First-principles data

* HF adsorption complex on clean Ru(0001), intact molecule, surface coverage 0.99 nm^-2: vdW-DF2 (remark: the same calculation in r2SCAN+rVV10 missed its lab check) adsorption energy (negative if bound) -0.17 eV
* a-Al<sub>2</sub>O<sub>3</sub> functionalized with OH at 7.2 groups/nm², surface Al atom (bonded to 6 O; 2.8 Å below the surface's top heavy atom): PBEsol ΔSCF on r2SCAN+rVV10 geometries (remark: one small patch, and a learned potential made the glass; the surface is metastable, as it has a lower form) core-level Al 2p3/2 binding-energy shift (relative to the substrate's own line) 0.43 eV
* amorphous In-Ga-Zn oxide (In:Ga:Zn = 5:1:3), Zn atom (bonded to 4 O; to 5 O without the defect; 2.54 Å from the defect) at an O vacancy holding one H (charge +1; as H on metal; the missing O was bonded to 2 In, 1 Ga and 1 Zn; nearest metals Ga at 2.0 Å, In at 2.3 Å, In at 2.5 Å, Zn at 2.5 Å and In at 3.4 Å): LAK on r2SCAN geometries (remark: such values missed their lab check; a learned potential made the glass) quadrupole coupling C_Q of ⁶⁷Zn 40.8 MHz
* 3C-SiC [F-43m], O on C's site next to a vacancy of Si, 3C polytype, charge -1, spin 1/2, about Cs symmetry, nucleus: Si with 4 C at 1.83 to 1.91 Å, 1.83 Å from the atom with the most spin: DD-PBE0 on HSE06 geometries net spin on the atom (in its Voronoi cell) 0.007 electrons
* non-crystalline In–Ga–Zn oxide with [In]:[Ga]:[Zn] = 4:2:3, interstitial H (charge 0; as H on metal; nearest metals Zn at 1.7 Å, In at 2.4 Å, Zn at 3.0 Å, In at 3.2 Å and Zn at 3.2 Å): r2SCAN (remark: not checked against measurements; a learned potential made the glass; the structure isn't a minimum in HSE06; this form is never the stable one in HSE06) standard deviation of the whole ESR pattern from In, Ga and H hyperfine splittings 20.2 mT, standard deviation of the whole ESR pattern from In, Ga and H hyperfine splittings (without the nucleus that adds most) 13.3 mT, participation ratio of the spin (as a share of a cell of about 170 atoms) 0.039
* gaseous GeHBr3, name: tribromogermane: ωB97M-V//ωB97X-D3(BJ) Br 4p share of the extra electron's orbital in the relaxed anion 50 %, Ge 4s share of the extra electron's orbital in the relaxed anion 24 %, Ge 4p share of the extra electron's orbital in the relaxed anion 19 %, root-mean-square radius of the extra electron's orbital in the relaxed anion 2.4 Å
* amorphous HfO<sub>2</sub> with 6.7 OH per 100 Å² of surface, reaction BCl3 → BCl2* + Cl*, 1.19 nm² supercell: HSE06-D3(BJ)//r2SCAN+rVV10 (remark: r2SCAN+rVV10 missed its lab check on barriers; includes a surface proton's move; one patch of a glass that a learned potential made; other bonds change too) activation barrier (from the adsorbed state) 0.17 eV
* amorphous In-Zn oxide (In:Zn = 1:5), Zn atom (bonded to 4 O at 1.86 to 2.03 Å), defect-free, quenched sample 2: r2SCAN with semicore states (remark: such values missed their lab check; a learned potential made the glass; the sign means little, as η is near 1) quadrupole coupling C_Q of ⁶⁷Zn -19.4 MHz
* freestanding (111)-oriented Hf<sub>0.5</sub>Zr<sub>0.5</sub>O<sub>2</sub> thin film 5 cation layers thick, cut from the ferroelectric orthorhombic Pca2_1 phase, polarization along the c axis, alternating Hf/Zr layers, coverage of 5 H<sub>2</sub>O per 45 Å² on each surface: one-shot HSE06 on r2SCAN+rVV10 orbitals and geometries (remark: not checked against measurements; includes the effect of the field from its faces' net charge) excess energy per surface area (mean of both faces, relative to the crystal and free H2O at 0 K) -0.270 J/m², energy relative to the bulk monoclinic (P21/c) phase and free H2O at 0 K -10.3 meV per cation
* α-cristobalite SiO2(101) with 4.9 Si-H per nm², etch step (*O)3SiH + HCl(g) → (*O)2SiHCl + *OH (HCl breaking the Si-O back bond), 1.63 nm² cell: HSE06-D3(BJ)//r2SCAN+rVV10 with a ωB97M-V cluster correction (remark: not checked against measurements) adsorption energy before reaction (negative if bound) -0.26 eV, reaction energy (from the separated reactants to the product) 0.70 eV
* reaction MoF5(g) → 1/6 Mo(s) + 5/6 MoF6(g): rev-vdW-DF2 (remark: this method missed its lab check, putting depositions too far uphill) electronic reaction energy -0.58 eV, reaction free energy with each gas at 1 bar (200 °C) -0.21 eV, reaction free energy with each gas at 1 bar (300 °C) -0.13 eV, reaction free energy with each gas at 1 bar (400 °C) -0.06 eV
* amorphous In-Ga-Zn oxide (In:Ga:Zn = 3:1:2), In atom (neighbours O at 2.05, 2.13 and 2.18 Å; nearest metal Zn at 2.91 Å; 1.82 Å from the defect) with the most spin in its sphere at an O vacancy (charge +1; the missing O was bonded to 1 In, 2 Ga and 1 Zn; nearest metals In at 1.8 Å, Ga at 2.1 Å, Zn at 2.1 Å, Ga at 2.2 Å and In at 3.8 Å): r2SCAN (remark: a learned potential made the glass; it may ionize in a larger cell; this form is never the stable one in HSE06) net s spin on the atom (in its PAW sphere) 0.164 electrons, net p spin on the atom (in its PAW sphere) 0.084 electrons, net d spin on the atom (in its PAW sphere) -0.006 electrons
* the gas-phase dissociative ionization e⁻ + Ta(SH)2 → Ta(SH)⁺ + SH + 2 e⁻: r2SCAN-D4//ωB97X-D3(BJ) (remark: not checked against measurements; a ground state's spin is unsure) thermochemical threshold energy at 0 K 11.07 eV
* O-vacancy defect in an a-In-Ga-O film composition of In:Ga = 1:2 (atomic), average of 5 O sites with 3 nearest-neighbor Ga: HSE06 (remark: a learned potential made the glass; not checked against measurements) lowest single-hop barrier (charge +2, the vacancy moves) 0.73 eV
* zinc telluride [F-43m, No. 216], magnesium interstitial (Mg<sub>i</sub>): r2SCAN+rVV10 with HSE06 band edges (remark: a lower state may be missing; the guest may have taken a host atom's site; such peaks were too low in GaN) emission peak if radiative (electron capture at charge +1) 1.01 eV
* GeCl⁺ + O + 2e⁻ channel in electron ionization of gaseous GeOCl: PBE0-D3(BJ)//ωB97X-D3(BJ) (remark: not checked against measurements) thermochemical threshold energy at 0 K 11.40 eV
* (100)-oriented HfF<sub>4</sub> surface, reaction Hf* + 4 F* + 2 PMe3(g) → Hf vacancy + HfF4(PMe3)2(g) at a top Hf atom (originally bonded to 6 F), 1.52 nm² surface cell: ωB97M-V//r2SCAN+rVV10 (remark: not checked against measurements) overall reaction energy per atom removed 1.99 eV
* c-silicon, substitutional aluminum (Al<sub>Si</sub>), q = -1, defect density 1×10²⁰ cm⁻³, without phonon-carrier scattering: r2SCAN + T-matrix and Boltzmann transport (remark: this method missed its lab check on dopants that give free carriers) lattice thermal conductivity at 300 K (with only the defect's mass change) 165 W/(m K), lattice thermal conductivity at 300 K (with only the defect's force-constant change) 135 W/(m K)
* amorphous InGaZnO4 (cooled at 270 K/ps), O atom (bonded to 1 In, 2 Ga and 1 Zn; 2.65 Å from the defect) at interstitial H (charge -1; as H on metal; nearest metals Zn at 1.7 Å, Zn at 1.7 Å, Zn at 2.4 Å, Zn at 2.5 Å and Zn at 3.0 Å): r2SCAN (remark: such values missed their lab check; a learned potential made the glass; usually not the lowest form at this charge) quadrupole coupling C_Q of ¹⁷O -2.35 MHz, field-gradient asymmetry η 0.45
* TiO(C<sub>3</sub>H<sub>2</sub>O<sub>4</sub>)(OH)<sub>2</sub>²⁻ (aq), distorted square pyramidal, singlet, ligand bound by 2 carboxyl O; ligand, in any protonation state: malonate: ωB97M-V/SMD//B3LYP-D4 with no outer waters HOMO energy -9.783 eV, LUMO energy (may be a diffuse state) 0.873 eV, continuum solvation energy -806.8 kJ/mol, dipole moment (about the center of mass) 2.80 D
* barium disilicide [P6/mmm, No. 191], cell and coordinates from the r²SCAN meta-GGA: LAK (remark: the lattice has imaginary phonons at 295 K in one or more functionals) ballistic conductance per area (across the (0001) plane) 0.313 ×10¹⁵ S/m², ballistic conductance per area (across the (10-10) plane) 0.681 ×10¹⁵ S/m², ballistic conductance per area (across the (11-20) plane) 0.685 ×10¹⁵ S/m², ballistic conductance per area (across the (10-11) plane) 0.587 ×10¹⁵ S/m²
* bare TiN(100), C atom (bonded to 3 H and C) of intact adsorbed butanal, coverage 0.86 per nm²: RPBE ΔSCF on r2SCAN+rVV10 geometries (remark: not checked against measurements; the hole is probably overscreened in this small cell; a charge-transfer final state, so the main line may lie higher) core-level C 1s binding-energy shift (relative to C bonded to 3 H and C in gaseous butanal, after adding the adsorbate-free surface's work function) -2.16 eV
* reaction SiH<sub>3</sub>(CF<sub>3</sub>)(g) + e⁻ → SiH<sub>2</sub>(CF<sub>3</sub>)(g) + H⁻(g): CCSD(T)//ωB97X-D3(BJ) (remark: not checked against measurements) thermochemical threshold energy at 0 K 3.24 eV
* the gas-phase dissociative ionization e⁻ + AuMe3 → AuMe2⁺ + CH3 + 2 e⁻: PBE0-D3(BJ)//ωB97X-D3(BJ) (remark: not checked against measurements) thermochemical threshold energy at 0 K 9.09 eV